Q: What does transition-state theory on optB88-vdW//r2SCAN+rVV10 (no better than guessing on published processes) give for the initial uptake of MoOCl4 after the inhibitor butylphosphonic acid (100 Pa; a layer with a one-molecule gap in each cell wherever it stays) on bare TiN(100) versus amorphous SiO2 with 4.1 OH per nm² (under 10 Pa of precursor) (remark: r2SCAN+rVV10 missed its lab check on sticking probabilities; first steps on ideal surfaces, not a film's selectivity; one patch of a glass that a learned potential made; the limits are for a further step that takes 1 s or no time; the slab has a lower form; this approach missed its lab check on selectivity; uptake on SiO2 is rough; uptake on TiN(100) may be too low)?
A: The lower bound on log₁₀(r_TiN(100)/r_SiO2) at 250 °C is -0.8, the lower bound on log₁₀(r_TiN(100)/r_SiO2) at 400 °C is 0.5, the lower bound on log₁₀(r_TiN(100)/r_SiO2) at 550 °C is -0.9, the log10 of the TiN(100)/SiO2 uptake rate ratio, upper limit, at 250 °C is 5.5, the log10 of the TiN(100)/SiO2 uptake rate ratio, upper limit, at 400 °C is 5.1 and the log10 of the TiN(100)/SiO2 uptake rate ratio, upper limit, at 550 °C is 4.2.